{"formula": "Al2GeSe", "sg": "I-42d", "xc": "a model fitted to full electron-phonon transport (PBEsol, on bands fitted to HSE06's, with spin-orbit coupling)", "remark": "not converged", "optimised power factor S²σ for hole doping (directional mean, model calibrated on full matrix elements) [μW/(cm K²)]": 18}
{"formula": "Cu2InAlO4", "sg": "P-3m1", "xc": "a model fitted to full electron-phonon transport (PBEsol, on bands fitted to HSE06's)", "optimised power factor S²σ for hole doping (directional mean, model calibrated on full matrix elements) [μW/(cm K²)]": 29}
{"formula": "SrSn3S4", "sg": "Pm", "xc": "a model fitted to full electron-phonon transport (PBEsol, on bands fitted to HSE06's, with spin-orbit coupling)", "optimised power factor S²σ for hole doping (directional mean, model calibrated on full matrix elements) [μW/(cm K²)]": 7.8}
{"formula": "BaSn3O4", "sg": "P-62c", "case": "carriers: holes", "xc": "a model fitted to full electron-phonon transport (PBEsol, on bands fitted to HSE06's)", "optimised power factor S²σ for hole doping (directional mean, model calibrated on full matrix elements) [μW/(cm K²)]": 5.8}